Computed values

Crystal & Space group & Functional & Calculated band gap [eV] \\
\hline
ScHf2TiN5 & Cm & an optimally tuned hybrid with spin-orbit coupling & 1.66 \\